Task: estimate the r²SCAN result for the (11-20) surface of Hf4GaAsN2 [P-6m2] (6.6 Å film).
Answer: density of electronic states g(E) within roughly 0.2 eV on either side of the Fermi level 0.515 states/eV per atom

Task: estimate the vdW-DF result for the (010) surface of IrCu [C2/m] (8.0 Å film).
Answer: density of electronic states g(E) within roughly 0.2 eV on either side of the Fermi level 1.017 states/eV per atom

Task: estimate the r²SCAN result for Ga3NbZr4 (101) [I4/mcm] (4.7 Å thick film).
Answer: density of electronic states g(E) within roughly 0.2 eV on either side of the Fermi level 0.817 states/eV per atom

Q: What does AM05 give for SnRh8 [I4/mmm]?
A: The density of electronic states g(E) within roughly 0.2 eV on either side of the Fermi level is 1.612 states/eV per atom.

Task: estimate the vdW-DF2 result for the (010) surface of TiSi [Cmcm] (14.0 Å film).
Answer: density of electronic states g(E) within roughly 0.2 eV on either side of the Fermi level 0.837 states/eV per atom

Q: What does vdW-DF-C09 give for a 2D sheet of SnTiSe4 [C2/m] (number of layers: 2)?
A: The density of electronic states g(E) within roughly 0.2 eV on either side of the Fermi level is 0.256 states/eV per atom.

Task: estimate the N12 result for Ir2Nb (001) [I41/amd] (12.0 Å thick film).
Answer: density of electronic states g(E) within roughly 0.2 eV on either side of the Fermi level 0.752 states/eV per atom

Q: What does optB86b-vdW give for Ta3Zr2C5 (001) [I4/mmm] (11.3 Å thick film)?
A: The density of electronic states g(E) within roughly 0.2 eV on either side of the Fermi level is 0.319 states/eV per atom.

Task: estimate the r2SCAN+SOC result for La5NS4 (110) [I4/mmm] (8.6 Å thick film).
Answer: density of electronic states g(E) within roughly 0.2 eV on either side of the Fermi level 0.349 states/eV per atom

Task: estimate the HSE06 result for CuNi2 (001) [C2/c] (10.1 Å thick film) (remark: doubtful: the cells may be in different spin or electronic states, so their differences needn't come from the stated change).
Answer: density of electronic states g(E) within roughly 0.2 eV on either side of the Fermi level 0.230 states/eV per atom, spin polarization P close to the Fermi level 8.24 % and largest local magnetic moment (spin contribution) 0.976 Bohr magnetons

Task: estimate the LDA result for AgBa (010) [Pnma] (7.3 Å thick film).
Answer: density of electronic states g(E) within roughly 0.2 eV on either side of the Fermi level 0.669 states/eV per atom

Task: estimate the PBEsol result for a (110) film of TiVCoAl (about 8 Å thick, with Mg for the outermost Al).
Answer: density of electronic states g(E) within roughly 0.2 eV on either side of the Fermi level 0.991 states/eV per atom, spin polarization P close to the Fermi level -15.18 % and largest local magnetic moment (spin contribution) 1.194 Bohr magnetons

Q: What does r²SCAN give for a (010)-oriented film of CrV (~10 Å slab cut parallel to {110} of the cubic parent structure, with Fe occupying the outermost Cr sites)?
A: The density of electronic states g(E) within roughly 0.2 eV on either side of the Fermi level is 0.795 states/eV per atom.

Q: What does SCAN+rVV10 give for ZnPtHfMg [F-43m]?
A: The density of electronic states g(E) within roughly 0.2 eV on either side of the Fermi level is 0.421 states/eV per atom and the average electron speed at the Fermi level is 4.549 10⁵ m/s.

Task: estimate the r2SCAN+rVV10 result for AuBa2 (100) [I4/mcm] (3.9 Å thick film).
Answer: density of electronic states g(E) within roughly 0.2 eV on either side of the Fermi level 0.972 states/eV per atom

Q: What does r2SCAN+SOC give for MoTa2Ti (010) [Immm] (4.6 Å thick film)?
A: The density of electronic states g(E) within roughly 0.2 eV on either side of the Fermi level is 1.491 states/eV per atom.